Simulation summary

formula & space group & functional & DOS near E$_F$ (about ±0.2 eV) [states/eV per atom] \\
\hline
Y2Pt6Al & C2/m & GGA-PBEsol & 0.442 \\